Q: What does DFT-HSE06 give for orthorhombic MnSnCl<sub>4</sub> (Pmn2<sub>1</sub>)?
A: The calculated direct band gap is 4.26 eV and the calculated band gap in the presence of spin-orbit coupling is 4.08 eV.

Q: What does r²SCAN+U+rVV10 give for tetragonal Tl<sub>4</sub>VCl<sub>6</sub> (P4/mnc)?
A: The band center ε_3p − E<sub>VBM</sub> of occupied Cl states is -3.26 eV.

Task: estimate the DFT-r2SCAN result for monoclinic Eu<sub>3</sub>(SeO<sub>3</sub>)<sub>2</sub>Cl<sub>2</sub> (C2).
Answer: energy above the hull (EAH) 54 meV atom⁻¹, crystal binding energy relative to isolated atoms 4.60 eV atom⁻¹ and density 5.43 g cm⁻³

Q: What does DFT-r2SCAN give for orthorhombic Ho<sub>3</sub>Ag<sub>4</sub>Sn<sub>4</sub> (Immm)?
A: The ratio of absorption cross-section to particle volume for a small sphere suspended in water at wavelengths of 400 to 700 nm is 11 μm²/μm³ and the ratio of absorption cross-section to particle volume for a small sphere suspended in water at wavelengths of 700 to 1350 nm is 5.0 μm²/μm³.

Q: What does r²SCAN+U shifted to the HSE06 gap give for NaLa2WO6 (P21/c)?
A: The refractive index along the b axis at 589 nm is 2.17, the refractive index (589 nm, 16° from c) is 2.23 and the real part of the refractive index at 589 nm with the electric field 51° off the a axis is 2.30.

Task: estimate the r²SCAN shifted to the HSE06 gap result for triclinic Na<sub>3</sub>Np<sub>2</sub>NbN<sub>6</sub> (P-1).
Answer: static index of refraction (electronic only) 3.34, ion-clamped dielectric constant 11.2, RI at 589 nm 2.82, long-wavelength refractive-index anisotropy 1.583, birefringence Δn at 589 nm 0.851 and direct-transition absorption onset at α = 1 × 10⁴ cm⁻¹ 1.03 eV

Task: estimate the r²SCAN+rVV10 result for monoclinic Rb<sub>3</sub>Ac<sub>2</sub>PaTe<sub>6</sub> (C2/m).
Answer: Fermi-level density of states 0.47 per eV per atom

Task: estimate the r²SCAN+SOC result for orthorhombic In<sub>6</sub>Br<sub>5</sub>Cl (Immm).
Answer: r²SCAN bandgap including SOC 1.11 eV

Task: estimate the DFT-r2SCAN result for La8Rh5Ag (I-4).
Answer: mean Bader basin volume V<sub>Bader</sub> of La 24.0 Å³, mean Bader basin volume V<sub>Bader</sub> of Rh 30.2 Å³ and mean Bader basin volume V<sub>Bader</sub> of Ag 30.7 Å³

Q: What does DFT-r2SCAN give for triclinic Ba<sub>4</sub>La<sub>3</sub>F<sub>17</sub> (P1)?
A: The mean Bader basin volume V<sub>Bader</sub> of Ba is 23.3 Å³, the mean Bader basin volume V<sub>Bader</sub> of La is 17.1 Å³ and the mean Bader basin volume V<sub>Bader</sub> of F is 14.6 Å³.

Q: What does DFT-r2SCAN give for RaAlH5 (Pna21)?
A: The calculated lowest direct bandgap including spin-orbit interaction is 3.55 eV.

Q: What does DFT-r2SCAN give for monoclinic lead sesquioxide (P2<sub>1</sub>/c)?
A: The shear modulus μ is 37.1 GPa, the E is 96.0 GPa, the transverse contraction ratio is 0.29, the density is 9.82 g cm⁻³, the bulk modulus under hydrostatic loading is 77.0 GPa and the universal elastic anisotropy (A<sub>U</sub>) is 0.45.
Experimentally, Pb2O3 (P21/c) has a density of 10.05 g/cm³ (monoclinic).